DFT results

[DFT-r2SCAN] (V_O + F) complex near the SiO₂/Si₀.₅Ge₀.₅(001) interface, Si₀.₅Ge₀.₅ relaxed, a-SiO₂ side of interface 1, d = 0.0 Å (remark: one site in one model; shallow levels aren't counted; its depth differs with its charge): equilibrium charge state with E_F = E_VBM of Si₀.₅Ge₀.₅ = 1 e, stable charge state at the CBM of Si₀.₅Ge₀.₅ = -1 e